First-principles data

## ZrTiSe$_{4}$ (P2/m, monoclinic), n-type carriers
HSE06+SOC results
maximum power factor divided by relaxation time at 300 K with a Seebeck coefficient magnitude of at least 100 μV/K: 16 ×10¹⁰ W/(m K² s)